First-principles data

Compound	Symmetry	Method	Result
TlCrSnS₄	#6	r2SCAN+rVV10	electron density-of-states effective mass 0.69 m_e; Nc at room temperature 1.4e+19 per cm³; splitting between the lowest CB and the next like-spin CB 0.91 eV; hole mass 1.1 m_e; hole DOS effective mass 1.8 m_e; 300 K effective density of valence-band states NV 6.2e+19 per cm³
LaSc₂Ge₄	#71	r²SCAN	absolute value of eQV_zz/h at the scandium nucleus 0.469 MHz; max. NQR freq. (Sc) 0.100 MHz
MgWFe₄	#216	r²SCAN	magnesium electric field gradient (Vzz) 0.00 ×10²¹ V/m²; tungsten electric field gradient (Vzz) 0.00 ×10²¹ V/m²; iron electric field gradient (Vzz) -8.25 ×10²¹ V/m²; Fe quadrupolar asymmetry parameter ηQ 0.00
Ba₂AuIn₇	#99	r²SCAN	Bader partial charge averaged over Ba sites 1.27 e; Bader partial charge averaged over Au sites -1.14 e; Bader partial charge averaged over In sites -0.20 e
MgMn₄O₈	#2	r2SCAN+U	stiffness coefficient c44 89.7 GPa; stiffness coefficient c55 46.5 GPa; stiffness coefficient c66 53.5 GPa; stiffness coefficient c14 -5.1 GPa; stiffness coefficient c15 -4.0 GPa; stiffness coefficient c16 6.1 GPa
Gd₂AlGe₂	#15	r²SCAN	reflectivity at 450 nm 51 %; reflectivity at 550 nm 48 %; reflectivity at 633 nm 49 %; reflectivity at 650 nm 49 %
EuGdMg₂	#123	r²SCAN	Eu 5d projected DOS at the Fermi level (states/eV per Eu atom) 0.93; Eu 4f projected DOS at the Fermi level (states/eV per Eu atom) 0.48; Gd 5d projected DOS at the Fermi level (states/eV per Gd atom) 1.38; Gd 4f projected DOS at the Fermi level (states/eV per Gd atom) 0.030
Ca₇MgZn₂	#139	r²SCAN	DOS at the Fermi level 0.72 per eV per atom